WS2 (P63/mmc), 2H polytype, in tension along [0001], other stresses relaxed
functional: r2SCAN+rVV10
shortest W–S bond length at peak stress among bonds present in the unstrained crystal: 2.41 angstrom
max. W-S interatomic distance at max. stress (zero-strain neighbor list): 2.41 angstrom